Simulation summary

Crystal & Space group & Theory & Remark & Enthalpy of formation [eV atom⁻¹] \\
\hline
tetragonal copper gallium oxide & P4mm & DFT-LDA & - & -0.92 \\
Fe2CoMn & R3m & PET-OMat-S (machine-learned potential) & - & 0.07 \\
cubic HgZn2Sn & F-43m & DFT (PBE) & - & 0.20 \\
rhombohedral Cd2SSe & R-3m & MS2 & doubtful: it includes the strain energy of another functional's geometry & -0.50 \\
rhombohedral Li4In2GaAs & R-3m & DFT (PBEsol) & - & -0.33 \\
rhombohedral Cs2FBr & R-3m & PET-MAD-S 1.6 (machine-learned potential) & - & -2.47 \\
orthorhombic LaYPt4Si4 & Cmmm & PET-OMAD-S (machine-learned potential) & - & -1.07 \\
HfTi2VSi4 & Pmm2 & LAK & doubtful: it includes the strain energy of another functional's geometry & -0.35 \\
CuCoNi2 & F-43m & PET-OMat-S (machine-learned potential) & - & 0.14 \\
cubic CaPb2TeO6 & Fm-3m & DFT (PBE) & - & -1.53 \\
TlPbCrF6 & P-31c & PBE+U & - & -2.69 \\
trigonal TaReS3Te & P3m1 & DFT-LDA & doubtful: it includes the strain energy of another functional's geometry & -0.71 \\